Computed values

Calculations on Nb₂TaSb₃ (Cm, monoclinic) with DFT (PBE) yield a ΔH_f of -0.09 eV per atom.
With PET-OMAD-S (machine-learned potential), we obtain for In5P2As2Sb (R3m) a ΔH_f of -0.15 eV per atom.
With optB88-vdW, we obtain for Zn₄Hg₄S₇Se (P3m1, trigonal) (remark: doubtful: it includes the strain energy of another functional's geometry) a ΔH_f of -0.53 eV per atom.
With r2SCAN meta-GGA, we obtain for CrPC (R3̄m, rhombohedral) (remark: doubtful: it includes the strain energy of another functional's geometry) a ΔH_f of 0.60 eV per atom.
With MACE-MPA-0 (machine-learned potential), we obtain for ruthenium disulphide (RuS₂) (P3̄m1, trigonal) (remark: doubtful: it includes the strain energy of another functional's geometry) a ΔH_f of -0.19 eV per atom. Measurements on RuS2 (Pa-3) find a formation enthalpy of -48.1 kcal/mol, or -0.695 eV/atom (298 K).
Calculations on Sn₂CGe (Pm, monoclinic) with PET-OMat-S (machine-learned potential) yield a ΔH_f of 0.49 eV per atom.
With DFT (PBE), we obtain for RuSeTe (Pmn2₁, orthorhombic) a ΔH_f of -0.34 eV per atom.
Calculations on NaScTi2O6 (P4/mmm) with DFT (PBE) (remark: doubtful: it includes the strain energy of another functional's geometry) yield a ΔH_f of -2.75 eV per atom.
With DFT-LDA, we obtain for CdMgO₂ (P4/nmm, tetragonal) a ΔH_f of -1.93 eV per atom.
With PET-MAD-S 1.6+D3(BJ) (machine-learned potential), we obtain for ZrSSe (P3m1) a ΔH_f of -1.73 eV per atom.
With SevenNet-0 (machine-learned potential), we obtain for CdCu₂O₄ (R3m, rhombohedral) a ΔH_f of -0.55 eV per atom.
Calculations on epsilon-zirconium dihydride with DFT (PBE) yield a ΔH_f of -0.58 eV per atom. In experiments on ZrH2 (I4/mmm), the formation enthalpy is -164 kJ/mol (298 K, calorimetry).